Calculated properties

CrAl<sub>7</sub>Bi<sub>4</sub>O<sub>18</sub> (P2, #3)
functional: r²SCAN+U
shear modulus μ: 75.4 GPa
elastic modulus: 187 GPa
Poisson ratio: 0.24
density: 6.24 g cm⁻³
bulk modulus under hydrostatic loading: 119 GPa
elastic anisotropy (universal index): 0.33

V<sub>2</sub>TiSrO<sub>8</sub> (C2/m, #12)
functional: DFT (r2SCAN)
shear modulus μ: 36.2 GPa
elastic modulus: 90.9 GPa
Poisson ratio: 0.26
density: 3.52 g cm⁻³
bulk modulus under hydrostatic loading: 52.3 GPa
elastic anisotropy (universal index): 1.4

Zr<sub>2</sub>MgN (R3m, #160)
functional: DFT (r2SCAN)
shear modulus μ: 61.5 GPa
elastic modulus: 154 GPa
Poisson ratio: 0.25
density: 5.05 g cm⁻³
bulk modulus under hydrostatic loading: 104 GPa
elastic anisotropy (universal index): 0.38

IrLaSi (P2<sub>1</sub>3, #198)
functional: DFT (r2SCAN)
shear modulus μ: 23.3 GPa
elastic modulus: 65.6 GPa
Poisson ratio: 0.41
density: 9.05 g cm⁻³
bulk modulus under hydrostatic loading: 118 GPa
elastic anisotropy (universal index): 0.39